Calculated properties

We ran LC-ωPBE-D3(BJ)/SMD//B3LYP-D4 on the aqueous cleavage of the Ge-Ge bond of Ge(OGeH₃)(GeH₃)₂-GeH₃ (a cluster model of germanium under its native oxide) by OH⁻ (with 3 extra water molecules treated explicitly, 1 mol L⁻¹ etchant, direct pathway involving no adduct) (remark: this method missed its lab check; a structure keeps a stray imaginary mode) and found that its Gibbs energy of the intermediate relative to the separated reactants (with the bond broken and a new group on the center, 25 °C) is 75.4 kJ/mol.
When the aqueous cleavage of the Si-O bond of Si-OH at a corner of the cage Si4O6, whose other corners bear H (a cluster model of SiO2) by F⁻ (1 M etchant, 3 more waters treated explicitly, associative channel) is calculated with ωB97M-V/C-PCM//B3LYP-D4 (remark: this method missed its lab check), the Gibbs energy of the intermediate relative to the separated reactants (adduct, 25 °C) is -4.1 kJ/mol, the Gibbs energy of the second transition state relative to the separated reactants (Si-O breaks and H transfer, 25 °C) is 107.9 kJ/mol and the Gibbs energy of the product complex relative to the separated reactants (25 °C) is 107.0 kJ/mol.
When Ti–O bond cleavage in Ti(OH)₃-OTi(OH)₃ (a cluster model of TiO₂) by NH₃ in aqueous solution (explicit solvation by 3 further H2O, 1 mol dm⁻³ etchant, mechanism in which the metal first coordinates the new ligand) is calculated with ωB97M-V/SMD//B3LYP-D4 (remark: this method missed its lab check; includes the metal's uptake of water; the metal may hold too few waters; forms with a further bridge, which can be much lower, were left out), the Gibbs energy of the intermediate relative to the separated reactants (with the bond whole and a new group other than water on the metal, 25 °C) is -0.5 kJ/mol, the Gibbs energy of the second transition state relative to the separated reactants (Ti-O breaks, 25 °C) is 31.7 kJ/mol and the Gibbs energy of the product complex relative to the separated reactants (25 °C) is 30.7 kJ/mol.
When Si–O bond cleavage in Si(OH)₃-OSiF₃ (a cluster model of SiO₂) by H₃PO₄ in aqueous solution (1 M etchant, 3 more waters treated explicitly, associative channel) is calculated with ωB97M-V/C-PCM//B3LYP-D4 (remark: this method missed its lab check), the Gibbs energy of the intermediate relative to the separated reactants (adduct, 25 °C) is 20.7 kJ/mol.